Calculated properties

Zn₄SeS₃ (space group P-43m), carbon-for-zinc substitution (C_Zn), alloy with ordered site occupancies
functional: HSE06
shortest C–S separation, defect charge +2: 1.88 Å
Δr(C) from the lattice site, q = +2: 0.04 Å
shortest C–S separation, defect charge +1: 1.77 Å
Δr(C) from the lattice site, q = +1: 0.66 Å
shortest C–S separation, defect charge -1: 1.58 Å
Δr(C) from the lattice site, q = -1: 2.66 Å

Ge₄SeS₃ (space group P-1), carbon-for-germanium substitution (C_Ge), ordered alloy, Wyckoff 2i, site coordination 2 S + 1 Se, d_avg = 2.47 Å
functional: DD-RSH-CAM
shortest C–S separation, defect charge +2: 1.69 Å
Δr(C) from the lattice site, q = +2: 1.14 Å
shortest C–S separation, defect charge +1: 1.74 Å
Δr(C) from the lattice site, q = +1: 1.07 Å
shortest C–S separation, defect charge 0: 1.73 Å
Δr(C) from the lattice site, q = 0: 1.10 Å

zinc-blende ZnS (space group F-43m), interstitial carbon atom (Cᵢ)
functional: DD-RSH-CAM
shortest C–S separation, defect charge -2: 1.76 Å